ZrTi6Sn4 in C2/m, No. 12, substitutional aluminum impurity at the tin site (12-fold site), 1 out of 12; vdW-DF2 (remark: doubtful: it includes the strain energy of another functional's geometry); substitution energy E_sub -0.1 eV
Mg3Hf2(11-20) slab in R-3m, No. 166, 6.3-Å-thick slab; hybrid DFT (HSE06); DOS within ~0.2 eV of EF 0.517 states/eV per atom
CaPdPtGe2 in P4/nmm, (100) surface, 8.6 Å film; hybrid DFT (HSE06) (remark: doubtful: it includes the strain energy of another functional's geometry); surface energy σ 1.0 J/m2
zincblende CdS, substitutional calcium impurity at the cadmium site, 1 out of 16; DFT (r2SCAN); substitution energy E_sub -2.6 eV
hexagonal WC in P-6m2, S substituting for C, 1 in 18; DFT-PBEsol; DOS within ~0.4 eV of EF 0.123 states/eV per atom
Mg2CdHgSe4(11-20) slab in P3m1, No. 156, 6.4-Å-thick slab; HSEsol; theoretical bandgap 2.6 eV
Pt2Ag3 in I4/mmm, (101) surface, 8.3 Å film; hybrid DFT (HSE06); WF 4.6 eV
V2Mn3Ru3 in R3m, No. 160, neutral vacancy on the manganese sublattice (next to 3 Mn, 5 Ru and 6 V), supercell size: 32 atoms, reference: pure elements; DFT (r2SCAN) (remark: doubtful); defect formation energy 1.5 eV
MgSc6Ir5 in Immm; DFT-PBEsol; bulk modulus 153 GPa
LaCoNi in P-6m2, No. 187, neutral nitrogen at an interstitial site, 24 atoms per supercell; MVS; spin polarisation near the Fermi level -52.63 %; cell spin magnetic moment 12.84 μ_B; largest atomic spin magnetic moment 1.742 μ_B
ScSnO2 in R-3m, No. 166, substitutional arsenic impurity at the tin site, 1 out of 7; r²SCAN+rVV10; substitution energy E_sub 0.9 eV
In2Ga3P4Sb in P1, No. 1, neutral vacancy on the indium sublattice (site 1 of 2), supercell size: 30 atoms, reference: pure elements; hybrid DFT (HSE06) (remark: doubtful); defect formation energy 4.2 eV
Ba4SbI5(100) slab in C2/m, No. 12, 10.1-Å-thick slab; DFT (r2SCAN); electron affinity 2.5 eV
BaAuNiSn2 in P4/nmm, (100) surface, 4.7 Å film; SCAN+rVV10; WF 2.9 eV
ordered W0.5Mo0.5Ge2(110) slab in P4/mmm, No. 123, 4.7-Å-thick slab; vdW-DF3-opt1; DOS within ~0.2 eV of EF 0.728 states/eV per atom
Cs4Tl2Rh2BrCl11 in Pm, No. 6, middle pair; DFT-PBEsol; energy change ΔE on forming the pair from isolated defects -0.005 eV
Sr2ZnSb2 in Cmc21, In substituting for Zn, 1 in 6; r²SCAN+D3(BJ)-ATM; theoretical largest energy gap near the Fermi level 0.562 eV; theoretical E_gap (HOMO-LUMO) 0.000 eV
monoclinic Cu2SiS3(010) slab, 11.0-Å-thick slab; hybrid DFT (HSE06); ionization energy 6.0 eV
CaGeO3 perovskite in Pnma, No. 62, substitutional bromine impurity at the oxygen site (5-fold site), 1 out of 24; hybrid DFT (HSE06); theoretical largest energy gap near the Fermi level 2.935 eV; theoretical E_gap (HOMO-LUMO) 0.000 eV
WMoC(100) slab in Pca21, No. 29, 9.0-Å-thick slab; DFT-PBEsol; DOS within ~0.2 eV of EF 0.619 states/eV per atom
TaWSe4 in Pmma, No. 51, neutral antisite tungsten on the selenium sublattice (next to 2 Ta and 1 W), supercell size: 24 atoms, reference: pure elements; PET-OMAD-S (machine-learned potential) (remark: doubtful: it includes the strain energy of another functional's geometry); defect formation energy 5.1 eV
Ba2SO5 in C2, No. 5; hybrid DFT (HSE06); V/N 18 A^3/atom
Sr2Mn3As2O2 in I4/mmm; DFT (r2SCAN); net spin moment 1.5 μB/atom
Cu7GaSi2(100) slab in I4/mmm, No. 139, 5.9-Å-thick slab; hybrid DFT (HSE06); DOS within ~0.2 eV of EF 0.219 states/eV per atom